Computed values

## WH/W(110) adsorption system
r2SCAN+rVV10//rev-vdW-DF2 results
remark: the same calculation in rev-vdW-DF2 missed its lab check
reaction energy for formation from W(s) and H2(g): 0.83 eV

## holes self-trapped as a peroxide in the +2 charge state in amorphous indium zinc oxide (In:Zn atomic ratio 1:2), on atoms within a few Å of an O site at the top of the valence band, originally bonded to Zn at 1.93 Å, Zn at 1.97 Å, Zn at 2.00 Å, Zn at 2.03 Å, Fermi level at the conduction band minimum, against the perfect film
HISS results
remark: a learned potential made the glass; not checked against measurements, and a related check on crystals missed; one site in one model
ΔEf (charge +2): 4.41 eV

## RuH(PF3)2 adsorbed on Ru(0001)
rev-vdW-DF2 results
remark: this method missed its lab check; a bond is so stretched that an adsorbate may be little more than its pieces; a ligand is bound by another atom than usual; some starts fell apart, so it may be short-lived
formation energy referenced to solid Ru and gas-phase HF, PH3 and H2: -4.98 eV

## Pt(CH2)/PtSi(011), Si-terminated, axes b < a < c
optB88-vdW//rev-vdW-DF2 results
remark: the same calculation in rev-vdW-DF2 missed its lab check
formation energy referenced to solid Pt and gas-phase CH4 and H2: 1.17 eV

## Ti(NH3)I3 adsorbed on N/Ti-terminated TiN(100)
rev-vdW-DF2 results
remark: this method missed its lab check
formation energy referenced to solid Ti and gas-phase HI, NH3 and H2: -7.05 eV

## molecule of O2 occupying an interstice of a low-density amorphous InGaZnO4 network (mass density 4.75 g/cm³), EF = E_CBM, with respect to O2(g), site bordering a void, geometry at charge 0: spin-triplet O2, both O atoms without metal bonds
r2SCAN meta-GGA results
remark: a learned potential made the glass; not checked against measurements, and a related check on crystals missed; without dispersion; one site in one model
ΔEf (charge 0): -0.21 eV
ΔEf (charge -1): -0.82 eV
ΔEf (charge -2): -0.89 eV

## Al(CH3CH(CH2)CH3) adsorbed on Al/Sc-terminated Al3Sc(111) precovered with 13.8 Al per nm², slab cell with a surface area of 1.16 nm²
RPBE//rev-vdW-DF2 results
remark: the same calculation in rev-vdW-DF2 missed its lab check on clean surfaces
formation energy referenced to solid Al and gas-phase CH4 and H2: 3.12 eV
adsorption energy penalty vs. the clean surface (positive = weaker binding): 0.23 eV

## TiI2 adsorbed on Si-terminated C54-TiSi2(111)
r2SCAN+rVV10//rev-vdW-DF2 results
remark: the same calculation in rev-vdW-DF2 missed its lab check
formation energy referenced to solid Ti and gas-phase HI and H2: -4.08 eV

## adsorbed cyclic C(CH2CH3)CH2CH2CHCH on the NiAl(110) surface exposing both Al and Ni
optB88-vdW//rev-vdW-DF2 results
remark: the same calculation in rev-vdW-DF2 missed its lab check
E_form using CH4 gas and H2 gas as references: 5.90 eV

## Cl on O's site in amorphous In-Zn oxide (In:Zn = 2:1), at an O site originally bonded to In at 2.11 Å, In at 2.14 Å, In at 2.16 Å, Zn at 2.39 Å, Fermi level at the conduction band minimum, against ½Cl2 and ½O2
r2SCAN meta-GGA results
remark: a learned potential made the glass; not checked against measurements; one site in one model; in a larger cell the conduction band may take its electrons; includes a lasting rearrangement of the glass
ΔEf (charge -1): 2.61 eV

## interstitial N2 in a-Ga2O3, site next to a void, relaxing at q = 0 to an N2 molecule with no N–metal bonds, Fermi level at the CBM, referenced to gas-phase N2
HSE06 hybrid DFT results
remark: a learned potential made the glass; not checked against measurements; without dispersion; one site in one model
ΔEf (charge 0): 0.81 eV

## interstitial F in amorphous In-Ga-Zn oxide (In:Ga:Zn = 5:1:6), at a site where it rests at charge -1 as a fluoride ion, with F bonded to Zn at 2.12 Å, In at 2.12 Å, Fermi level at the conduction band minimum, against ½F2
r2SCAN meta-GGA results
remark: a learned potential made the glass; not checked against measurements; one site in one model
ΔEf (charge -1): -2.82 eV

## CH2C(CH)O* on Si-terminated NiSi2(111)
r2SCAN+rVV10//rev-vdW-DF2 results
remark: the same calculation in rev-vdW-DF2 missed its lab check
E_form (ref. CH4(g), H2O(g), H2(g)): 3.43 eV

## single F-for-O substitution in an amorphous oxide with cation composition In:Ga:Zn = 2:1:3, O site with d(O–Ga) = 1.86 Å, d(O–Zn) = 1.99, 2.07 Å and d(O–In) = 2.24 Å in the defect-free cell, εF at CBM, μ = ½E(F2) and ½E(O2)
HSE06 hybrid DFT results
remark: a learned potential made the glass; not checked against measurements; one site in one model
ΔEf (charge +1): -0.19 eV
ΔEf (charge -1): 1.03 eV

## cyclo[CCHCH2CHCHCH](ads) on Co(0001)
optB88-vdW//rev-vdW-DF2 results
remark: the same calculation in rev-vdW-DF2 missed its lab check
E_form using CH4 gas and H2 gas as references: 5.90 eV

## single N-for-O substitution in an amorphous oxide with cation composition In:Ga:Zn = 1:3:2, O site with d(O–Ga) = 1.85 Å, d(O–In) = 2.06, 2.12 Å and d(O–Zn) = 2.47 Å in the defect-free cell, εF at CBM, μ = ½E(N2) and ½E(O2)
DD-PBE0 results
remark: a learned potential made the glass; not checked against measurements, and a related check on crystals missed; one site in one model
ΔEf (charge +1): 6.94 eV
ΔEf (charge -1): 3.18 eV

## an O vacancy near the interface of Al2O3 on Al0.25Ga0.75N(0001), 3.0 Å into the amorphous Al2O3 from interface 1, the Ga face, (0001), of Al0.25Ga0.75N against Al2O3, at a site bonded to 4 Al, Fermi level at the VBM of Al0.25Ga0.75N, against O2 molecules
r2SCAN meta-GGA results
remark: one site in one model; not checked against measurements
ΔEf, charge state +1: 4.10 eV
ΔEf, charge state 0: 6.92 eV

## AlCl2/Mo(321) adsorption system
RPBE//rev-vdW-DF2 results
remark: the same calculation in rev-vdW-DF2 missed its lab check; some starts fell apart, so it may be short-lived
formation energy referenced to solid Al and gas-phase HCl and H2: -3.86 eV

## Si-terminated TiSi(210) slab with NH adsorbed (bulk axes b < c < a)
optB88-vdW//rev-vdW-DF2 results
remark: the same calculation in rev-vdW-DF2 missed its lab check
E_form using NH3 gas and H2 gas as references: -1.00 eV

## SiI2CH3* on Si-terminated Mo3Si(110)
rev-vdW-DF2 results
remark: this method missed its lab check
ΔE_form (ref. CH4(g), SiH4(g), HI(g), H2(g)): -3.25 eV

## interstitial O2 in amorphous Ga-Zn-O (Ga:Zn = 5:1), EF = E_CBM, with respect to O2(g), site bordering a void, geometry at charge 0: spin-triplet O2, both O atoms without metal bonds
HISS results
remark: a learned potential made the glass; not checked against measurements, and a related check on crystals missed; without dispersion; one site in one model
ΔEf (charge 0): 1.00 eV
ΔEf (charge -1): -0.45 eV
ΔEf (charge -2): -1.67 eV

## atomic O adsorbed on Ir(111) precovered with 1.2 (EtCp) per nm², 1.61 nm² cell
r2SCAN+rVV10//rev-vdW-DF2 results
remark: the same calculation in rev-vdW-DF2 missed its lab check on clean surfaces
E_form using H2O gas and H2 gas as references: 0.45 eV

## CH3NC adsorbed on Al/Co-terminated CoAl(110)
optB88-vdW//rev-vdW-DF2 results
remark: the same calculation in rev-vdW-DF2 missed its lab check
E_form (ref. CH4(g), NH3(g), H2(g)): 1.96 eV

## interstitial O in non-crystalline In-Zn oxide of metal ratio In:Zn = 1:3, at a site where it rests at charge 0 as a peroxide ion, with O bonded to Zn at 2.08 Å, In at 2.27 Å, and O bonded to Zn at 2.02 Å, Zn at 2.02 Å, Zn at 2.05 Å, Fermi level at the conduction band minimum, against ½O2
HISS results
remark: a learned potential made the glass; not checked against measurements, and a related check on crystals missed; a single hole may be bound too weakly; one site in one model; includes a lasting rearrangement of the glass
ΔEf (charge -1): 0.67 eV

## Cp adsorbed on Rh(111) precovered with 9.9 O per nm², slab cell with a surface area of 1.01 nm²
optB88-vdW//rev-vdW-DF2 results
remark: the same calculation in rev-vdW-DF2 missed its lab check on clean surfaces; the search may have missed a lower arrangement of the layer
E_form using CH4 gas and H2 gas as references: 5.00 eV
adsorption energy penalty vs. the clean surface (positive = weaker binding): 1.31 eV

## interstitial O in non-crystalline In-Ga oxide of metal ratio In:Ga = 1:2, EF = Ec, μ = ½E(O2), O_a–O_b peroxo species when q = 0, r(O_a–Ga) = 1.88, 2.12 Å, r(O_b–Ga) = 2.00, 2.01 Å
r2SCAN meta-GGA results
remark: a learned potential made the glass; not checked against measurements, and a related check on crystals missed; a single hole may be bound too weakly; one site in one model; includes a lasting rearrangement of the glass
ΔEf (charge -1): -0.62 eV

## AlHI* on Al-terminated RuAl(100)
optB88-vdW//rev-vdW-DF2 results
remark: the same calculation in rev-vdW-DF2 missed its lab check
reaction energy for formation from Al(s) and HI(g): -2.11 eV

## single F-for-O substitution in an amorphous oxide with cation composition In:Ga:Zn = 1:4:1, relative to half a molecule each of F2 and O2, electron chemical potential at the CBM, O site originally bonded to Ga at 1.90, 1.90 and 1.92 Å
HSE06 hybrid DFT results
remark: a learned potential made the glass; not checked against measurements; one site in one model; may include the glass's own relaxation; includes a lasting rearrangement of the glass
ΔEf (charge -1): 0.37 eV

## CH3N adsorbed on Si-terminated CoSi2(111) precovered with 13.5 Si per nm², 1.12 nm² cell
r2SCAN+rVV10//rev-vdW-DF2 results
remark: the same calculation in rev-vdW-DF2 missed its lab check on clean surfaces; the surface itself rearranges
E_form (ref. CH4(g), NH3(g), H2(g)): 0.13 eV
adsorption energy penalty vs. the clean surface (positive = weaker binding): -1.07 eV

## single F-for-O substitution in an amorphous oxide with cation composition In:Ga:Zn = 3:1:1, where the host O had bonds of 2.00 Å to Ga and 2.19, 2.32 and 2.34 Å to In, Fermi level at the bottom of the conduction band, with respect to 1/2 F2 and 1/2 O2
HISS results
remark: a learned potential made the glass; not checked against measurements; one site in one model
ΔEf (charge +1): -0.96 eV
ΔEf (charge -1): 0.03 eV

## O_i in a-In-Ga-Zn-O (In:Ga:Zn = 1:1:2), at a site where it rests at charge 0 as a peroxide ion, with O bonded to Ga at 1.97 Å, Ga at 2.05 Å, and O bonded to Ga at 1.92 Å, Zn at 1.95 Å, Fermi level at the conduction band minimum, against ½O2
DD-PBE0 results
remark: a learned potential made the glass; not checked against measurements, and a related check on crystals missed; one site in one model; includes a lasting rearrangement of the glass
ΔEf (charge -2): -1.54 eV

## Nb(cyclo[CCHCHCHCH])Cp adsorbed on Si-terminated NbSi2(10-12)
r2SCAN+rVV10//rev-vdW-DF2 results
remark: the same calculation in rev-vdW-DF2 missed its lab check
formation energy referenced to solid Nb and gas-phase CH4 and H2: 10.31 eV